DFT results

Calculations on tetragonal Hg$_{5}$Zn$_{2}$Te$_{7}$ (#119) with r2SCAN yield an a-axis lattice constant of 4.550 angstrom, a unit-cell parameter c of 45.20 angstrom, a crystallographic density D$_{x}$ of 7.196 g/cm^3 and an average nearest-neighbour interatomic distance of 2.768 angstrom.
With r2SCAN, we obtain for InAl2P2Sb (P3m1) an a-axis lattice constant of 4.098 angstrom, a unit-cell parameter c of 10.24 angstrom, a crystallographic density D$_{x}$ of 3.929 g/cm^3 and an average nearest-neighbour interatomic distance of 2.479 angstrom.
With r2SCAN, we obtain for orthorhombic TaW$_{2}$MoP$_{4}$ (#38) an a-axis lattice constant of 3.221 angstrom, a cell length b of 6.509 angstrom, a unit-cell parameter c of 11.26 angstrom, a crystallographic density D$_{x}$ of 10.81 g/cm^3 and an average nearest-neighbour interatomic distance of 2.467 angstrom.
With r2SCAN, we obtain for orthorhombic BaYCuSe$_{3}$ (#63) an a-axis lattice constant of 4.168 angstrom, a cell length b of 14.03 angstrom, a unit-cell parameter c of 10.65 angstrom, a crystallographic density D$_{x}$ of 5.618 g/cm^3, an average nearest-neighbour interatomic distance of 2.660 angstrom and a smallest first-neighbour distance of selenium of 2.453 angstrom.